When an aluminum-for-silicon substitution in IrSi (iridium monosilicide) (space group Pnma) is calculated with PBEsol on r2SCAN geometries (remark: not checked against measurements), the heat of solution of aluminum (references: bulk Al and bulk Si) is 0.35 eV. When Fe interstitial in a-HfO$_2$ (q = +2 e, Fermi level in mid-gap, arithmetic mean over the global-minimum sites of the cells) is calculated with HSE06 on r2SCAN geometries (remark: not checked against measurements; a learned potential made the glass; the glass settled further in some cells), the formation energy with μ_Fe set to the energy of an isolated Fe atom is -4.03 eV.